Computed values

Compound, System, Functional, Remark, Core-level Zn 2p3/2 binding-energy shift (relative to the substrate's own line) [eV], Initial-state part of the Zn 2p3/2 shift (relative to the substrate's own line) [eV], Final-state (screening) part of the Zn 2p3/2 shift (relative to the substrate's own line) [eV]
"InGaZnO4 (amorphous, 6.9 surface OH per nm²)", "surface Zn atom (bonded to 3 O, and to O of the adsorbate; 1.0 Å below the adsorbate-free surface's top heavy atom) beside reacted CO2 (turned into CHO3 (with OH from the slab, on In and Zn)), coverage 0.86 per nm²", r2SCAN ΔSCF on r2SCAN+rVV10 geometries, "its lab check passed, but had no case like this; one small patch, and a learned potential made the glass; the surface is metastable, as it has a lower form; other products may be lower", 0.91, 0.49, 0.42